{"formula": "monoclinic HfO2", "sg": "#14", "case": "lithium–silicon defect pair (Li(i)–Si(Hf)), q = -1, point group C1", "xc": "HSE06 at r2SCAN's lattice", "⟨d(Si–O)⟩ over 2 O neighbors of the defect Si [angstrom]": 1.706, "⟨d(Li–O)⟩ over 2 O neighbors of the defect Li [angstrom]": 1.951}